First-principles data

At the r2SCAN+rVV10//rev-vdW-DF2 level, the reaction C2H5* + O* → C2H4* + OH* on Ru(0001) (remark: the same calculation in rev-vdW-DF2 missed its lab check) shows an Ea relative to separately adsorbed reactants of 1.31 eV.
According to optB88-vdW//rev-vdW-DF2, Al(C2H5)* + H* → C2H6* + Al* on Al3Ta(110) (Al termination) (remark: the same calculation in rev-vdW-DF2 missed its lab check; a lower minimum lies just before the saddle) has an Ea relative to separately adsorbed reactants of 1.30 eV.
According to r2SCAN+rVV10//rev-vdW-DF2, the reaction CH3CH2OH* + Cl* → CH3CH2O* + HCl* on the W(110) surface (remark: the same calculation in rev-vdW-DF2 missed its lab check; a lower path, on which other bonds change too, may exist) has an Ea relative to separately adsorbed reactants of 1.55 eV.
At the optB88-vdW//rev-vdW-DF2 level, the reaction SiCl* + H* → HCl* + Si* on Ni/Si-terminated NiSi(111) (remark: the same calculation in rev-vdW-DF2 missed its lab check) shows an Ea relative to separately adsorbed reactants of 1.77 eV.
According to r2SCAN+rVV10//rev-vdW-DF2, the reaction Ti(CH3CH(CH2)CH3)CpCl2* + H* → TiCpCl2* + CH3CH(CH3)CH3* on Al-terminated γ-TiAl(110) (remark: the same calculation in rev-vdW-DF2 missed its lab check; the barrier may be far too high, as the path may not begin at the reactant's lowest pose; the slab's lower magnetic state isn't used) has an Ea relative to separately adsorbed reactants of 1.46 eV.
According to RPBE//rev-vdW-DF2, the reaction MoH2Cp2* + O* → MoH2(Cp)* + cyclo[CH(O)CHCHCHCH]* on Mo(110) precovered with 6.8 O per nm² (1.75 nm² of surface per periodic cell) (remark: the saddle has no imaginary mode on a rigid slab; the barrier may be too low, as DFT didn't follow the whole path; DFT didn't follow the whole path) has an Ea relative to separately adsorbed reactants of 1.40 eV.
According to RPBE//rev-vdW-DF2, the Langmuir–Hinshelwood step Al(CH3CH(CH2)CH3)3* + TiF4* → Al(CH3CH(CH2)CH3)3F* + TiF3* on the Al-terminated Al3Ti(110) slab (remark: the saddle is only one stage's, and another may be higher; DFT didn't follow the whole path) has an Ea relative to separately adsorbed reactants of 1.19 eV.
According to optB88-vdW//rev-vdW-DF2, the reaction H2* + Br* → HBr* + H* on Al/Sc-terminated Al3Sc(111) (remark: the same calculation in rev-vdW-DF2 missed its lab check) has an Ea relative to separately adsorbed reactants of 1.42 eV.
At the r2SCAN+rVV10//rev-vdW-DF2 level, the reaction SiCH3* + H* → CH4* + Si* on Si-terminated TiSi(210) (axes b < c < a) (remark: the same calculation in rev-vdW-DF2 missed its lab check; a lower path, on which other bonds change too, may exist) shows an Ea relative to separately adsorbed reactants of 2.16 eV.
At the RPBE//rev-vdW-DF2 level, the surface step N2H4* + I* → NH2NH* + HI* on the N/Ti-terminated (100) face of TiN (remark: a lower minimum lies just before the saddle) shows an Ea relative to separately adsorbed reactants of 1.62 eV.
At the r2SCAN+rVV10//rev-vdW-DF2 level, the reaction HCl* + O* → OH* + Cl* on Al-terminated RuAl(100) (remark: the same calculation in rev-vdW-DF2 missed its lab check) shows an Ea relative to separately adsorbed reactants of 0.10 eV.
According to RPBE//rev-vdW-DF2, the reaction H2O* + I* → HI* + OH* on Si-terminated Mo3Si(110) has an Ea relative to separately adsorbed reactants of 0.91 eV.
According to r2SCAN+rVV10//rev-vdW-DF2, acac* + NH3* → Hacac* + NH2* on Co(0001) (Hacac: acetylacetone (enol), acac: acetylacetonate) (remark: the same calculation in rev-vdW-DF2 missed its lab check) has an Ea relative to separately adsorbed reactants of 1.30 eV.
At the RPBE//rev-vdW-DF2 level, the surface reaction RhCl(PF3)2(ads) + Al(ads) → Rh(PF3)2(ads) + AlCl(ads) on Al/Rh-terminated RhAl(110) shows an Ea relative to separately adsorbed reactants of 0.24 eV.
At the optB88-vdW//rev-vdW-DF2 level, the reaction Ir(acac)(CO)2* + O* → Ir(acac)(CO)* + CO2* on Ir(211) (acac: acetylacetonate) (remark: the same calculation in rev-vdW-DF2 missed its lab check; only an estimate, as no saddle converged) shows an Ea relative to separately adsorbed reactants of 1.84 eV.
According to optB88-vdW//rev-vdW-DF2, the reaction Rh(MeCp)(chd)* + O* → Rh(MeCp)* + cyclo[CH(O)CHCH2CH2CHCH]* on Rh(211) (chd: 1,3-cyclohexadiene) (remark: the same calculation in rev-vdW-DF2 missed its lab check; the barrier may be too low, as DFT didn't follow the whole path; a lower minimum lies just before the saddle; DFT didn't follow the whole path) has an Ea relative to separately adsorbed reactants of 1.51 eV.